Calculated properties

When Fr₂InAmI₆ (Fm-3m, cubic) is calculated with r²SCAN+rVV10, the magnetic moment is 0.00 μB per atom.
We ran r²SCAN on Ru₅RhGa₆ (Immm, orthorhombic) and found that its magnetic moment is 0.04 μB per atom.
When VWFe2 (P4/mmm) is calculated with r²SCAN, the magnetic moment is 0.79 μB per atom.
When Fe₂AlO₄ (I-4m2, tetragonal) is calculated with r²SCAN+U, the magnetic moment is 0.00 μB per atom.
We ran r²SCAN+U on KBa₂CoO₄ (I4/mmm, tetragonal) and found that its magnetic moment is 0.00 μB per atom.
When YSc₆Zr₂ (P-6m2, hexagonal) is calculated with r²SCAN, the magnetic moment is 0.09 μB per atom.
When Sr₃Co₂AmO₈ (P1, triclinic) is calculated with r²SCAN+U, the magnetic moment is 0.64 μB per atom.
We ran r²SCAN on Sr₂MnPd₄Ge₃ (P-4m2, tetragonal) and found that its magnetic moment is 0.00 μB per atom.
We ran r²SCAN+U+rVV10 on KSn₂VF₈ (P-1, triclinic) and found that its magnetic moment is 0.17 μB per atom.
We ran r²SCAN+U on CuFe₂O₄ (copper ferrite) (P4₁22, tetragonal) and found that its magnetic moment is 0.14 μB per atom. Experimentally, CuFe2O4 (inverse spinel) has a saturation moment per atom of 0.186 μB (0 K).
We ran r²SCAN on TiNb14Ir (Cmmm) and found that its magnetic moment is 0.08 μB per atom.
When YFeF₆ (R-3, rhombohedral) is calculated with r²SCAN+U, the magnetic moment is 0.00 μB per atom.